Formula	Symmetry	Theory	Result
LaI	P6_3/mmc	PBEsol, quasi-harmonic to first order	mean linear thermal expansion at 300 K by PBEsol 15.3 10⁻⁶/K; mean linear thermal expansion from 300 to 1000 K by PBEsol 15.9 10⁻⁶/K; mean Grüneisen parameter at 300 K by PBEsol 1.76
delta′-LiAl3	-	PBEsol, quasi-harmonic to first order	mean linear thermal expansion at 300 K by PBEsol 18.9 10⁻⁶/K; mean Grüneisen parameter at 300 K by PBEsol 1.58; thermal pressure coefficient at 300 K by PBEsol 3.64 MPa/K
ThB2	P6/mmm	PBEsol, quasi-harmonic to first order	mean linear thermal expansion at 300 K by PBEsol 6.2 10⁻⁶/K; mean linear thermal expansion from 300 to 1000 K by PBEsol 7.8 10⁻⁶/K; mean Grüneisen parameter at 300 K by PBEsol 1.25
TiTcRuSb	P4/nmm	PBEsol, quasi-harmonic to first order	mean linear thermal expansion at 300 K by PBEsol 7.4 10⁻⁶/K; mean linear thermal expansion from 300 to 1000 K by PBEsol 7.9 10⁻⁶/K; mean Grüneisen parameter at 300 K by PBEsol 2.02; thermal pressure coefficient at 300 K by PBEsol 5.12 MPa/K
AgZnAl	Pnma	PBEsol, quasi-harmonic to first order	mean linear thermal expansion at 300 K by PBEsol 21.5 10⁻⁶/K; mean Grüneisen parameter at 300 K by PBEsol 2.40; thermal pressure coefficient at 300 K by PBEsol 6.13 MPa/K
NbBe2	Fd-3m	PBEsol, quasi-harmonic to first order	mean linear thermal expansion at 300 K by PBEsol 7.3 10⁻⁶/K; mean linear thermal expansion from 300 to 1000 K by PBEsol 8.8 10⁻⁶/K; mean Grüneisen parameter at 300 K by PBEsol 1.20
DyPaN2	R-3m	PBEsol, quasi-harmonic to first order	mean linear thermal expansion at 300 K by PBEsol 6.3 10⁻⁶/K; mean linear thermal expansion from 300 to 1000 K by PBEsol 7.3 10⁻⁶/K; mean Grüneisen parameter at 300 K by PBEsol 1.50
Zr2Ga	I4/mcm	PBEsol, quasi-harmonic to first order	mean linear thermal expansion at 300 K by PBEsol 9.5 10⁻⁶/K; mean linear thermal expansion from 300 to 1000 K by PBEsol 10.2 10⁻⁶/K; mean Grüneisen parameter at 300 K by PBEsol 1.57; thermal pressure coefficient at 300 K by PBEsol 3.23 MPa/K
Ce4PdTl12	Im-3m	PBEsol, quasi-harmonic to first order	mean linear thermal expansion at 300 K by PBEsol 19.3 10⁻⁶/K; mean Grüneisen parameter at 300 K by PBEsol 2.06; thermal pressure coefficient at 300 K by PBEsol 3.39 MPa/K
ThB4	P4/mbm	PBEsol, quasi-harmonic to first order	mean linear thermal expansion at 300 K by PBEsol 5.0 10⁻⁶/K; mean linear thermal expansion from 300 to 1000 K by PBEsol 6.8 10⁻⁶/K; mean Grüneisen parameter at 300 K by PBEsol 1.29; thermal pressure coefficient at 300 K by PBEsol 3.06 MPa/K
Ta4N5	I4/m	PBEsol, quasi-harmonic to first order	mean linear thermal expansion at 300 K by PBEsol 5.2 10⁻⁶/K; mean linear thermal expansion from 300 to 1000 K by PBEsol 6.3 10⁻⁶/K; mean Grüneisen parameter at 300 K by PBEsol 1.69; thermal pressure coefficient at 300 K by PBEsol 4.73 MPa/K
Pd3Tl2Te2	R-3m	PBEsol, quasi-harmonic to first order	mean linear thermal expansion at 300 K by PBEsol 20.0 10⁻⁶/K; mean Grüneisen parameter at 300 K by PBEsol 1.90